Calculations on In<sub>2</sub>Ni<sub>2</sub>O<sub>7</sub> (space group Fd-3m) (temperature: 300) with derived from AMSET without the carriers' screening of phonons (r2SCAN's bands fitted to HSE06's, with spin-orbit coupling), and from the phonons' Boltzmann equation (r2SCAN+U) yield a peak figure of merit with electrons at 900 K for the lattice scaled from 300 K of 0.45.
Calculations on MgCuAgGeTe<sub>4</sub> (space group I-4) (temperature: 900, bands: hse06, carriers: electrons, doping: 19) with derived from AMSET without the carriers' screening of phonons (r2SCAN's bands fitted to HSE06's, with spin-orbit coupling), and from the phonons' Boltzmann equation (r2SCAN+rVV10) yield a peak figure of merit with electrons at 900 K for the lattice scaled from 300 K of 1.46.
With derived from AMSET without the carriers' screening of phonons (r2SCAN's bands fitted to HSE06's, with spin-orbit coupling), and from the phonons' Boltzmann equation (r2SCAN+rVV10), we obtain for ordered CdAs<sub>0.5</sub>P<sub>0.5</sub> (space group P2<sub>1</sub>/c) (temperature: 300) a peak figure of merit with electrons at 900 K for the lattice scaled from 300 K of 2.93.
With derived from AMSET without the carriers' screening of phonons (r2SCAN's bands fitted to HSE06's, with spin-orbit coupling), and from the phonons' Boltzmann equation (r2SCAN), we obtain for sulvanite NbCu<sub>3</sub>Te<sub>4</sub> (temperature: 300) a peak figure of merit with electrons at 900 K for the lattice scaled from 300 K of 1.46.
With derived from AMSET without the carriers' screening of phonons (r2SCAN's bands fitted to HSE06's, with spin-orbit coupling), and from the phonons' Boltzmann equation (r2SCAN), we obtain for Cs4HgGa12Sb6P4 (space group I-43m) (temperature: 900, bands: hse06, carriers: electrons, doping: 19) a peak figure of merit with electrons at 900 K for the lattice scaled from 300 K of 2.23.
Calculations on Bi<sub>3</sub>PbIn<sub>3</sub>Ni<sub>7</sub>Zr<sub>6</sub>Th (space group R3) (temperature: 300) with derived from AMSET without the carriers' screening of phonons (r2SCAN's bands fitted to HSE06's, with spin-orbit coupling), and from the phonons' Boltzmann equation (r2SCAN+rVV10) yield a peak figure of merit with electrons at 900 K for the lattice scaled from 300 K of 1.57.
With derived from AMSET without the carriers' screening of phonons (r2SCAN's bands fitted to HSE06's, with spin-orbit coupling), and from the phonons' Boltzmann equation (r2SCAN+rVV10), we obtain for β-Mg<sub>3</sub>As<sub>2</sub> (space group P-3m1) (temperature: 300) a peak figure of merit with electrons at 900 K for the lattice scaled from 300 K of 1.84.
Calculations on Cu6 Nb1 Ta1 Te8 (space group F-43m, no. 216) (temperature: 900, bands: hse06, carriers: electrons, doping: 19) with derived from AMSET without the carriers' screening of phonons (r2SCAN's bands fitted to HSE06's, with spin-orbit coupling), and from the phonons' Boltzmann equation (r2SCAN) yield a peak figure of merit with electrons at 900 K for the lattice scaled from 300 K of 0.84.